DFT results

LC-ωPBE-D3(BJ)/SMD//B3LYP-D4 gives Si–N bond rupture upon HCl attack on the silicon nitride model compound Si(NH2)3-NH2 in aqueous media (3 more waters included explicitly, 1 mol dm⁻³ etchant with its components already associated, proceeds directly with no adduct) (remark: this method missed its lab check) a Gibbs energy of the product complex relative to the separated reactants (25 °C) of -66.9 kJ/mol.